First-principles data

Within HSE, Al<sub>4</sub>VO<sub>7</sub> (Cmcm, #63) is found to have a theoretical bandgap of 2.46 eV.
Within r²SCAN+rVV10, the rubidium lithium plutonium chloride RbLi2PuCl6 (R-3, #148) is found to have a saturation magnetization of 0.20 T.
BaCuSn<sub>4</sub> (Cmcm, #63) was studied in r²SCAN, where its absorptive part of the interband relative permittivity at 0.5 eV equals 147, its absorptive part of the interband relative permittivity at 0.75 eV equals 81, its absorptive part of the interband relative permittivity at 1 eV equals 54, its absorptive part of the interband relative permittivity at 1.25 eV equals 38, its absorptive part of the interband relative permittivity at 1.5 eV equals 28 and its absorptive part of the interband relative permittivity at 2 eV equals 19.
Ca<sub>3</sub>NiIn<sub>3</sub>Si<sub>2</sub> (P-62m, #189) was studied in r²SCAN, where its absorption cross section per particle volume (C<sub>abs</sub>/V) for a small sphere immersed in water, 400 to 700 nm equals 16 μm²/μm³ and its absorption cross section per particle volume (C<sub>abs</sub>/V) for a small sphere immersed in water, 700 to 1350 nm equals 4.1 μm²/μm³.
AgAuZn<sub>3</sub> (Pnma, #62) was studied in r²SCAN, where its nearest-neighbour Au–Zn distance equals 2.56 Å, its d<sub>NN</sub>(Zn–Zn) equals 2.60 Å and its nearest-neighbour Ag–Zn distance equals 2.79 Å.
Within r²SCAN+rVV10, C<sub>14</sub>H<sub>19</sub>NO<sub>3</sub>S (P-1, #2) is found to have a number of electrons in occupied 2p states per C atom of 2.9, an occupied C 2p band center relative to the valence band maximum of -5.28 eV, a number of electrons in occupied 1s states per H atom of 0.7, an occupied H 1s band center relative to the valence band maximum of -5.75 eV, a number of electrons in occupied 2p states per O atom of 4.6 and an occupied O 2p band center relative to the valence band maximum of -4.32 eV.
Within GW (G0W0@r²SCAN), cubic cadmium sulfide (F-43m, #216) is found to have a theoretical min. direct gap of 2.37 eV, a quasiparticle renormalization factor Z at the VBM of 0.76, a quasiparticle renormalization factor Z at the CBM of 0.80, a theoretical band gap including spin-orbit coupling of 2.35 eV and a theoretical direct band gap with SOC of 2.35 eV. Experiment gives it a band gap of 2.42 eV (sphalerite, 298 K) and a band gap of 2.53 eV (zincblende, 300 K, direct).
FrZnVP<sub>6</sub>O<sub>18</sub> (P1, #1) was studied in r²SCAN+U, where its VBM offset between the two spin channels equals 1.15 eV and its E<sub>CBM</sub>(opposite spin) − E<sub>CBM</sub> equals 1.24 eV.
Within r²SCAN+U, LiCoPO4 (Pnma) is found to have a splitting between the top valence band and the next same-spin band of 0.00 eV.
Within r²SCAN, Zr3PdO (Cmcm) is found to have an absorptive part of the interband relative permittivity at 0.5 eV of 50, an absorptive part of the interband relative permittivity at 0.75 eV of 30, an absorptive part of the interband relative permittivity at 1 eV of 31, an absorptive part of the interband relative permittivity at 1.25 eV of 31, an absorptive part of the interband relative permittivity at 1.5 eV of 29 and an absorptive part of the interband relative permittivity at 2 eV of 25.
La<sub>5</sub>YTe<sub>6</sub> (C2/m, #12) was studied in r²SCAN+rVV10, where its stiffness coefficient c<sub>44</sub> equals 50.6 GPa, its stiffness coefficient c<sub>55</sub> equals 50.5 GPa, its stiffness coefficient c<sub>66</sub> equals 30.0 GPa, its stiffness coefficient c<sub>15</sub> equals -29.3 GPa, its stiffness coefficient c<sub>25</sub> equals 29.5 GPa and its stiffness coefficient c<sub>35</sub> equals 0.2 GPa.
CmBr<sub>2</sub>Cl (Pm, #6) was studied in r²SCAN+rVV10, where its m<sub>e</sub>*[010] equals 33 mₑ.